crystal & system & functional & remark & result \\
\hline
amorphous 4:2:3 indium-gallium-zinc oxide & Ga atom (bonded to 4 O; 2.86 Å from the defect) at interstitial H (charge -1; as H on metal; nearest metals In at 1.9 Å, In at 1.9 Å, Ga at 2.8 Å, Ga at 2.9 Å and In at 3.2 Å) & LAK on r2SCAN geometries & such values missed their lab check; a learned potential made the glass; usually not the lowest form at this charge & ⁷¹Ga C_Q -16.4 MHz \\
amorphous InGaZnO4 & Ga atom (bonded to 4 O; 3.82 Å from the defect) at an O vacancy (charge +2; the missing O was bonded to 3 In and 1 Zn; nearest metals Zn at 1.7 Å, In at 2.2 Å, In at 2.3 Å, Ga at 3.1 Å and Ga at 3.3 Å) & LAK on r2SCAN geometries & such values missed their lab check; a learned potential made the glass; includes a lasting rearrangement of the glass & ⁷¹Ga C_Q 9.9 MHz \\
amorphous In-Ga-Zn oxide (In:Ga:Zn = 10:1:1) & Ga atom (bonded to 4 O; 2.35 Å from the defect) at interstitial H (charge +1; as a hydroxyl; nearest metals Ga at 2.4 Å, In at 2.6 Å, In at 2.9 Å, In at 3.1 Å and In at 3.3 Å) & HSE06 on r2SCAN geometries & such values missed their lab check; a learned potential made the glass; includes a lasting rearrangement of the glass & ⁷¹Ga C_Q 19.2 MHz \\
amorphous 1:4:1 indium-gallium-zinc oxide & Ga atom (bonded to 4 O; 3.38 Å from the defect) at an O vacancy (charge 0; the missing O was bonded to 1 In and 2 Ga; nearest metals Ga at 1.3 Å, Ga at 1.7 Å, In at 2.5 Å, Ga at 3.1 Å and Ga at 3.4 Å) & HSE06 on r2SCAN geometries & such values missed their lab check; a learned potential made the glass & ⁷¹Ga C_Q 18.1 MHz \\
amorphous 2:2:1 indium-gallium-zinc oxide & Ga atom (bonded to 5 O at 1.87 to 1.96 Å), pristine, quenched model 1 & HSE06 on r2SCAN geometries & such values missed their lab check; a learned potential made the glass & ⁷¹Ga C_Q 20.5 MHz \\
amorphous 5:1:3 indium-gallium-zinc oxide & Ga atom (bonded to 4 O; 3.47 Å from the defect) at interstitial H (charge +1; as a hydroxyl; nearest metals Ga at 2.4 Å, Zn at 2.5 Å, Zn at 2.6 Å, Zn at 3.1 Å and Ga at 3.2 Å) & DFT-r2SCAN & such values missed their lab check; a learned potential made the glass; includes a lasting rearrangement of the glass & ⁷¹Ga C_Q 19.1 MHz; ηQ 0.59 \\
amorphous Ga-Zn-O with Ga:Zn = 2:1 & Ga atom (bonded to 4 O at 1.82 to 1.85 Å), pristine, quenched model 2 & LAK on r2SCAN geometries & such values missed their lab check; a learned potential made the glass & ⁷¹Ga C_Q 17.4 MHz \\
amorphous 1:3:6 indium-gallium-zinc oxide & Ga atom (with a share of the trapped electrons; neighbours O at 1.84, 1.85 and 2.02 Å; nearest metal Ga at 2.51 Å; 1.67 Å from the defect) at an O vacancy (charge 0; the missing O was bonded to 1 In, 2 Ga and 1 Zn; nearest metals Ga at 1.7 Å, Ga at 1.7 Å, Zn at 1.8 Å, In at 2.7 Å and Ga at 3.2 Å) & HSE06 on r2SCAN geometries & such values missed their lab check; a learned potential made the glass & ⁷¹Ga C_Q 30.9 MHz; ηQ 0.25 \\
amorphous-phase Ga2O3 & Ga atom (bonded to 5 O at 1.89 to 2.11 Å), pristine, quenched model 3 & LAK on r2SCAN geometries & such values missed their lab check; a learned potential made the glass & ⁷¹Ga C_Q 18.4 MHz \\
amorphous In-Ga-Zn oxide (In:Ga:Zn = 1:2:1) & Ga atom (bonded to 4 O at 1.79 to 1.90 Å), defect-free, quenched sample 4 & DFT-r2SCAN & such values missed their lab check; a learned potential made the glass & ⁷¹Ga C_Q -16.9 MHz; ηQ 0.72 \\
amorphous In-Ga-O with In:Ga = 1:1 & Ga atom (bonded to 5 O at 1.85 to 2.35 Å), pristine, quenched model 2 & HSE06 on r2SCAN geometries & such values missed their lab check; a learned potential made the glass & ⁷¹Ga C_Q -24.3 MHz \\
amorphous In-Ga-O with In:Ga = 1:5 & Ga atom (neighbours O at 1.86, 1.87, 1.89, 2.07 and 2.21 Å; nearest metal Ga at 2.72 Å; 3.47 Å from the defect) at interstitial H (charge +1; as a hydroxyl; nearest metals Ga at 2.3 Å, Ga at 2.6 Å, Ga at 2.6 Å, Ga at 2.7 Å and Ga at 2.9 Å) & DFT-r2SCAN & such values missed their lab check; a learned potential made the glass & ⁷¹Ga C_Q 24.7 MHz; ηQ 0.75 \\
amorphous 1:1:2 indium-gallium-zinc oxide & Ga atom (bonded to 5 O; to 4 O without the defect; 2.57 Å from the defect) at interstitial H (charge -1; as a hydroxyl; nearest metals Zn at 2.4 Å, Ga at 2.6 Å, Ga at 2.7 Å, Zn at 3.0 Å and Ga at 3.0 Å) & HSE06 on r2SCAN geometries & such values missed their lab check; a learned potential made the glass; metals trap two of the electrons, and in HSE06 such forms are almost never as stable as charge +1 & ⁷¹Ga C_Q 11.9 MHz \\
amorphous 1:3:2 indium-gallium-zinc oxide & Ga atom (with a share of the trapped electrons; neighbours O at 1.84, 1.85 and 1.92 Å; nearest metal Ga at 2.51 Å; 1.55 Å from the defect) at an O vacancy (charge 0; the missing O was bonded to 1 In and 3 Ga; nearest metals Ga at 1.4 Å, Ga at 1.5 Å, Ga at 2.4 Å, In at 2.4 Å and Ga at 3.2 Å) & LAK on r2SCAN geometries & such values missed their lab check; a learned potential made the glass & ⁷¹Ga C_Q 16.4 MHz; ηQ 0.24 \\
amorphous 3:1:2 indium-gallium-zinc oxide & Ga atom (bonded to 5 O; to 4 O without the defect; 3.27 Å from the defect) at an O vacancy (charge +2; the missing O was bonded to 2 In, 1 Ga and 1 Zn; nearest metals In at 2.1 Å, In at 2.3 Å, Ga at 2.4 Å, Zn at 2.9 Å and Ga at 3.3 Å) & DFT-r2SCAN & such values missed their lab check; a learned potential made the glass; includes a lasting rearrangement of the glass; the sign means little, as η is near 1 & ⁷¹Ga C_Q -23.4 MHz; ηQ 0.98 \\
amorphous Ga-Zn-O with Ga:Zn = 1:1 & Ga atom (bonded to 5 O at 1.91 to 2.01 Å), pristine, quenched model 2 & r2SCAN with semicore states & such values missed their lab check; a learned potential made the glass & ⁷¹Ga C_Q -22.4 MHz \\